Simulation summary

Compound & Symmetry & Method & Result \\
\hline
Ba4Al6O14 & No. 42 & r2SCAN & ρ_calc 3.72 g/cm³; decomposition energy ΔEd (compound minus competing phases) 22 meV atom⁻¹; cohesive energy 6.04 eV per atom \\
GeNb5WSeS6 & Pm & r2SCAN & bulk modulus B0 91 GPa \\